monoclinic Ti$_2$GeO$_6$ (space group C2) by rigid-ion Morse (force field) (remark: doubtful) => G$_H$ 18.64 GPa, modulus of elasticity (Hill average) 52.48 GPa, maximum zone-centre vibrational frequency of the computational cell 1006 1/cm, ΔE$_{mix}$ vs. P3121 GeO$_2$ and P3121 TiO$_2$ 1.002 meV atom⁻¹, VRH Poisson's ratio 0.407, polycrystalline longitudinal sound velocity 6.724 km s⁻¹
orthorhombic AlFe$_2$Mn (space group Immm), Ni$_\text{Fe}$, +0.75% (100) biaxial strain ({110} of the parent cubic lattice), 1 out of 16 replaced by PBEsol (remark: doubtful: the moment doesn't fit the electron count, so bands are partly filled on this k-mesh) => net spin magnetization integrated over the cell 1.041 μB, largest atomic spin magnetic moment 2.266 μB
Ge4Te3Se (space group R3m) by PBE => density ρ 5.742 g/cm^3, average nearest-neighbor distance ⟨d$_{NN}$⟩ 2.741 Å, cell parameter a 8.347 Å, lattice parameter c 10.81 Å, mean interatomic distance between tellurium and its 3 nearest neighbouring atoms 2.867 Å, mean interatomic distance between selenium and its 3 nearest neighbouring atoms 2.639 Å
rutile MgF2 (space group P42/mnm), (001) surface, 10.8 Å film by TPSS (remark: doubtful: it includes the strain energy of another functional's geometry) => γ$_{surf}$ 0.9 J m-2
ZnGeCSe (space group I212121), Li substituting for Zn, 12.5% Li by PBE (remark: doubtful) => net spin magnetization integrated over the cell 0.000 μB, largest atomic spin magnetic moment 0.000 μB
tetragonal HfTa$_2$ZrN$_2$ (space group P4mm), Hf$_\text{i}$ (q = 0), simulation box of 24 atoms by r²SCAN => DOS within ~0.4 eV of E$_F$ 0.568 states/eV per atom
orthorhombic SnFeMn$_2$ (space group Ama2) by RPBE => DOS within ~0.2 eV of E$_F$ 0.844 states/eV per atom, spin polarization P close to the Fermi level 20.97 %, largest atomic spin magnetic moment 1.911 μB
Ni2ZnGa (space group P4/mmm), (110) surface, 10.1 Å film by PBE => work function Φ 4.7 eV
cubic lithium hydride (LiH) (space group Fm$\bar{3}$m), (001) slab, 22.1 Å thick by RPBE => γ$_{surf}$ 0.2 J m-2
(11$\bar{2}$0) trigonal Zn$_4$S$_3$Te surface (space group P3m1), 7.8 Å thick by PET-OMat-S (machine-learned potential) => γ$_{surf}$ 0.2 J m-2
trigonal SnSSe (space group P3m1), Cl$_\text{Se}$ (site 1 of 2), 1 in every 8 substituted by SCAN (remark: doubtful: it includes the strain energy of another functional's geometry) => substitutional energy -0.7 eV
orthorhombic GaMg$_2$AgSe$_2$S$_2$ (space group Pmn2$_1$) by r²SCAN => density ρ 3.914 g/cm^3, average nearest-neighbor distance ⟨d$_{NN}$⟩ 2.386 Å, cell parameter a 8.261 Å, unit-cell parameter b 6.933 Å, lattice parameter c 6.641 Å, mean interatomic distance between sulfur and its 4 nearest neighbouring atoms 2.435 Å
germanium monohydride (GeH), 2D sheet by PBEsol => calculated largest energy gap near the Fermi level 1.214 eV, calculated E$_{gap}$ (HOMO-LUMO) 1.214 eV
(001) orthorhombic GaAu surface (space group Pnma), 12.6 Å thick by r²SCAN => work function Φ 4.3 eV
trigonal MoWSeTe$_3$ (space group P3m1) by HSE06@PBE => calculated largest energy gap near the Fermi level 1.085 eV, calculated E$_{gap}$ (HOMO-LUMO) 1.085 eV
Pb6S5Se (space group C2/m) by HSE06@PBE => calculated min. direct gap 0.635 eV
LuAu2In (space group Fm-3m), neutral Lu-on-Au antisite, 32-atom cell, from the pure elements by MACE-MPA-0 (machine-learned potential) => E$_{form}$ 1.1 eV
hexagonal MoWN$_2$ (space group P6$_3$/mmc), Cl$_\text{N}$, 1 in every 16 substituted by AM05 => DOS within ~0.4 eV of E$_F$ 0.467 states/eV per atom
(11$\bar{2}$0) rhombohedral CuAl surface (space group R$\bar{3}$m), 8.3 Å thick by PBEsol (remark: doubtful) => DOS within ~0.2 eV of E$_F$ 0.486 states/eV per atom
(100) BCT-zinc monoxide surface, 5.5 Å thick by PBEsol => γ$_{surf}$ 0.6 J m-2
cubic Ag$_3$CuBr$_4$ (space group P$\bar{4}$3m) by vdW-DF-cx => ΔH$_f$ -0.4 eV per atom
(11$\bar{2}$0) rhombohedral KRbH$_2$ surface (space group R$\bar{3}$m), 8.3 Å thick by PBE => valence band maximum below the vacuum level 3.3 eV
tetragonal LaOBiS$_2$ (space group P4/nmm) by PET-OMat-S+D3(BJ) (machine-learned potential) => V/N 22 Å³/atom
(110) orthorhombic ZrGeTe$_4$ surface (space group Cmc2$_1$), 11.5 Å thick by LDA (remark: doubtful: it includes the strain energy of another functional's geometry) => γ$_{surf}$ 0.7 J m-2
(010) monoclinic Al$_3$GaN$_4$ surface (space group Cm), 7.8 Å thick by HSE06@PBE => electron affinity (EA) 2.9 eV
2H-stannic sulfide (space group P$\bar{3}$m1), 2D sheet, 3L by HSEsol => calculated band gap 2.2 eV; vs experimental value: SnS2 (P-3m1): band gap 2.27 eV (monolayer)
Hf2TiS6, neutral Hf vacancy in a sheet, 36-atom cell by HSE06 (remark: doubtful: a hybrid seldom loses a moment, so this one has probably kept a false state from its start) => calculated largest energy gap near the Fermi level 1.443 eV, calculated E$_{gap}$ (HOMO-LUMO) 0.000 eV, net spin magnetization integrated over the cell 0.000 μB, largest atomic spin magnetic moment 0.005 μB
InBr (space group Cmcm), sheet, 3 layers by rev-vdW-DF2 => cleavage energy 0.3 J m-2
monoclinic In$_2$TeSe (space group Cm), 2D sheet, 1L by rev-vdW-DF2 => valence band maximum below the vacuum level 5.9 eV
(11$\bar{2}$0) wurtzite mercury(II) selenide surface, 6.5 Å thick by LDA => valence band maximum below the vacuum level 5.6 eV; vs experimental value: HgSe (F-43m): ionisation energy 5.8 eV (photoelectric threshold)
HfZrN2 (space group P-6m2) by revPBE => DOS within ~0.2 eV of E$_F$ 0.255 states/eV per atom
(010) monoclinic AlGa$_5$P$_6$ surface (space group Cm), 17.3 Å thick by PBE => calculated band gap 1.1 eV